DFT results

- W3MoC4 [P-6m2], (11-20) surface, 5.8 Å film: DFT-PBEsol surface energy 4.1 J/m2
- zirconium niobium nitride ZrNb2N [P4/nmm, tetragonal], (100) face, 9.8 Å thick: DFT-r2SCAN surface energy 2.4 J/m2
- Ba6NO3F2(010) surface [C2/m, monoclinic], 5.9 Å thick: DFT-HSE06 (remark: doubtful: it includes the strain energy of another functional's geometry) surface energy 0.4 J/m2
- Zr2MnRh intermetallic [P4/mmm, tetragonal], (110) face, 11.3 Å thick: MACE-MPA-0 (machine-learned potential) surface energy 1.7 J/m2